Calculated properties

## OH/4H-SiC(0001) (1 OH on every top-layer Si), C atom (bonded to 3 H and C; one of 2 alike) of intact adsorbed AlMe2(OiPr), at a coverage of 1.02/nm²
r2SCAN on r2SCAN+rVV10 geometries results
remark: an idealized termination
Bader atomic charge q(C) in the electronic ground state: 0.05 e
final-state Bader charge of C, including the core-hole charge: -1.12 e
number of electrons gained by the adsorbate on core-hole formation from Bader analysis, which overestimates the charge transfer: 0.07